At the r2SCAN on r2SCAN+rVV10 geometries level, a surface F atom (bonded to Hf; 0.5 Å below the adsorbate-free surface's top heavy atom) beside intact adsorbed MeSH on fluorinated monoclinic HfO2(-111), with 18.3 F per nm² (coverage 0.76 per nm²) (remark: the surface is metastable, as it has a lower form; a bond of the surface opens) shows a Bader effective charge of fluorine in the ground state of -0.68 e and a Q_Bader of F (final state, incl. core-hole charge) of 0.04 e.